Q: What does r2SCAN+rVV10 give for the reaction Zr-O + H2O → Zr-OH + H-O of one molecule with one Zr-O bond in amorphous ZrO2 (at one 2.02 Å bond picked as typical, with the attacked Zr bonded to 7 O, and the leaving O to 3 Zr at angles of 107° and 145° to the bond) (remark: a learned potential made the glass; other bonds change too)?
A: The ZPVE contribution to the reactant-complex energy (w.r.t. the infinitely separated molecule and glass) is 0.07 eV.

Q: What does r2SCAN on r2SCAN+rVV10 geometries give for a Cl atom (in Cl4Ta; bonded to Ta, and to Ir of the surface; Cl-Ta 2.56 Å, Cl-surface Ir 2.40 Å; one of 2 alike) of reacted TaCl5 (split into Cl4Ta (on Ir and O) and Cl (on Ir)) on Ir(111) with a quarter monolayer of O adsorbed at fcc hollows in a (2×2) pattern (surface coverage 0.98 nm⁻²) (remark: other products may be lower)?
A: The ground-state QTAIM charge of Cl is -0.45 e, the final-state partial charge on Cl from Bader analysis, including the charge of the core hole is 0.03 e, the ΔN_Bader of the adsorbate (core-hole state minus ground state, overestimates charge transfer) is 0.66 and the max–min spread in initial-state Cl 2p3/2 chemical shifts among like atoms is 0.29 eV.

Task: estimate the transition-state theory on HSE06-D3(BJ)//r2SCAN+rVV10 result for the reaction GeH4 → GeH3* + H* on clean p(2×2)-reconstructed Ge(100) surface with asymmetric dimers (at a gas pressure of 10 Pa, in a 1.28 nm² simulation cell) (remark: r2SCAN+rVV10 missed its lab check on sticking probabilities; a lower path may exist).
Answer: Arrhenius activation energy at 250 °C, relative to the adsorbed state 0.68 eV, decadic logarithm of the rate coefficient in s⁻¹ for reaction out of the adsorbed state at 250 °C 5.6, lg(k_rev/s⁻¹), T = 250 °C -3.9 and log10 of the one-way (forward) rate per site in s⁻¹ at 250 °C, with no reverse reaction -0.5

Task: estimate the r2SCAN+rVV10 result for an SnS-type monolayer of SnTe (at -2% strain along the armchair axis with the other axis held, uniform polarization reversal at fixed lattice, s is the path length over all atoms) (remark: not checked against measurements).
Answer: energy difference ΔE from the initial state, evaluated at s = 0.03 Å 0.2 meV per 4-atom cell, energy difference ΔE from the initial state, evaluated at s = 0.08 Å 0.7 meV per 4-atom cell, energy difference ΔE from the initial state, evaluated at s = 0.13 Å 0.9 meV per 4-atom cell, energy difference ΔE from the initial state, evaluated at s = 0.16 Å 0.9 meV per 4-atom cell and energy difference ΔE from the initial state, evaluated at s = 0.2 Å 0.6 meV per 4-atom cell

Task: estimate the rev-vdW-DF2 result for the reaction cyclo[CCHCH2CHCHCHCHCH]* → CHCHCHCHCHCH2CHC* on Al-terminated θ-CuAl2(001) (remark: this method missed its lab check).
Answer: activation barrier relative to the adsorbed reactant 1.21 eV

Q: What does PBE0-D3(BJ) on r2SCAN+rVV10 geometries give for one He atom in porous OSG (SiCOH) with CH3/Si = 2/3 (Si27C18O45H54 cell) (at the migration bottleneck of one glass model, centred 3.19 Å from the nearest atom before gas insertion, tightest contact 3.22 Å from guest He to host H) (remark: not checked against measurements; the glass is a bond-switching model)?
A: The permeation energy barrier ΔE_perm (top of the easiest pathway through the glass, with the free gas as zero) is -0.01 eV and the E_TS − E_min for diffusion (TS: highest point of the easiest path through the glass, min: lowest-energy site) is 0.02 eV.

Task: estimate the optB88-vdW//rev-vdW-DF2 result for an adlayer of CH3C on Si-terminated Mo5Si3(110) (1.01 nm² cell) (remark: not checked against measurements).
Answer: adlayer formation energy per adsorbate at 1.0/nm², with gaseous CH4 and H2 as reference states 1.36 eV, adlayer formation energy per adsorbate at 3.0/nm², with gaseous CH4 and H2 as reference states 1.33 eV, adlayer formation energy per adsorbate at 4.0/nm², with gaseous CH4 and H2 as reference states 1.43 eV, adlayer formation energy per adsorbate at 6.0/nm², with gaseous CH4 and H2 as reference states 1.54 eV, adlayer formation energy per adsorbate at 7.0/nm², with gaseous CH4 and H2 as reference states 1.65 eV and adlayer formation energy per adsorbate at 8.0/nm², with gaseous CH4 and H2 as reference states 1.76 eV

Q: What does r2SCAN+rVV10 give for a shorted capacitor of tetragonal (P42/nmc) HfO2 (100) between Ti-ended TiN(111) electrodes (8 cation planes thick, clamped to the polar phase's lattice, pseudocubic indices, fourfold axis in the plane along the polar phase's long axis, rock-salt TiN strained to fit the film, abrupt single-domain model) (remark: not checked against measurements)?
A: The zero-field P_z of the mid-film structure (cubic fluorite reference) is 0.1 μC/cm², the D at the film center is 0.0 μC/cm² and the perpendicular strain ε_⊥ at the centre of the film, measured from bulk with the same in-plane lattice is 0.1 %.

Task: estimate the PBE0-D3(BJ) result for the gas-phase reaction TeH(OEt) → TeH2 + MeCHO (remark: not checked against measurements).
Answer: enthalpy of activation, ΔH‡, at T = 298 K for one step 237.3 kJ mol⁻¹ and one-step entropy change on activation at 298 K and 1 bar -4 J/(mol K)

Q: What does r2SCAN+rVV10 give for wz-AlN with Hf and compensating vacancies on 6.25% and 2.08% of the cation lattice sites, respectively ((0001) film, 0% biaxial strain, one Al44Hf3N48 SQS) (remark: this method missed its lab check)?
A: The ε_∞,⊥ is 4.40 and the ε∞ (E ∥ c) is 4.60.

Task: estimate the CCSD(T)-corrected RPA+rSE//r2SCAN+rVV10 result for HfCl4 on amorphous SiO2 with 4.1 OH/nm² (molecular adsorption, coverage 0.69 nm⁻²) (remark: not checked against measurements; distant slab atoms move, so it may depend on the cell's size; one small patch, and a learned potential made the glass; the surface is metastable, as it has a lower form).
Answer: binding energy to the surface (negative if bound) -1.26 eV

Q: What does LAK on r2SCAN geometries give for an O atom (bonded to 1 In and 3 Ga at 1.86 to 2.54 Å) in amorphous indium-gallium oxide (1:5 In:Ga) (defect-free quenched configuration #2) (remark: such values missed their lab check; a learned potential made the glass)?
A: The ¹⁷O quadrupole coupling C_Q (eQV_zz/h) is -2.04 MHz.